First-principles data

silver palladium selenide AgPdSe4 [P2/m] / DFT (r2SCAN) / density of states at the Fermi energy 0.43 per eV per atom
Sr2Rh3Zn [R-3m] / DFT (r2SCAN) / imaginary part of the interband dielectric function at 3 eV 11 / imaginary part of the interband dielectric function at 5 eV 6.5